GaBN2 (Pmma) by DFT-LDA => average electron effective mass 0.55 m_0
MnZnSc₄Se₈ (manganese zinc scandium selenide) (F4̄3m) by r²SCAN => average electron effective mass 0.24 m_0
LHO (P2₁) by HSE => average electron effective mass 2.23 m_0
Sr₂CuGaO₃S (P4/nmm), +3.6% [001]/[110] shear strain by GGA-PBEsol => average electron effective mass 0.26 m_0
GaAl₇P₂As₆ (Pm) by DFT-LDA (remark: doubtful) => average electron effective mass 0.33 m_0
Ba₃Hf₂S₇ (barium hafnium sulfide) (I4/mmm) by GGA-PBEsol => average electron effective mass 0.23 m_0
SrAg₂C₂O₆ (P3̄) by r²SCAN+rVV10 => average electron effective mass 0.65 m_0
C₆H₄BCl₃N₂Se (C2/m), at 4.5 GPa by r²SCAN+D3(BJ) => average electron effective mass 2.38 m_0
CBr₄N₂S₃ (Pna2₁) by rVV10 (remark: doubtful) => average electron effective mass 5.68 m_0
UBi₂O₆ (uranium bismuth oxide) (P3̄m1) by r²SCAN+D4 => average electron effective mass 3.49 m_0
CsHgTlCl6 (P312) by TASK => average electron effective mass 2.14 m_0
scandium(III) fluoride (P6₃/mmc), in the YF₃ lattice by SCAN (remark: doubtful) => average electron effective mass 4.60 m_0
RbZnSeH (R3̄m) by DFT-LDA => average electron effective mass 0.18 m_0
HfZrSi₂O₈ (Cm) by r²SCAN => average electron effective mass 2.04 m_0
carbon dioxide (Pbcn), at 3 GPa by r²SCAN+D3(BJ)-ATM => average electron effective mass 0.75 m_0
Li₂ThBi₂ intermetallic (P3̄m1), at 2 GPa by r²SCAN => average electron effective mass 0.41 m_0
Cd₃Mg₂Se₄Te (Imm2) by GGA-PBEsol => average electron effective mass 0.11 m_0
Hf₂ZrS₅Se (P3m1) by r²SCAN+rVV10 => average electron effective mass 0.71 m_0
KBiF6 (R-3) by BLYP+U => average electron effective mass 1.26 m_0
magnesium carbodiimide (R3̄m), -2% strain applied along the [0001] axis by TM => average electron effective mass 0.97 m_0
marcasite iron disulphide, +1.2% strain applied along the [010] axis by optB88-vdW => average electron effective mass 1.45 m_0
Li₅AsO₅ (C2/m) by HSE => average electron effective mass 0.59 m_0
Ba3GeO5 (P-43m) by DFT-LDA => average electron effective mass 0.38 m_0
InSbSSe₂ (P3m1), -1% strain applied along the [112̄0] axis by OFR2 => average electron effective mass 0.17 m_0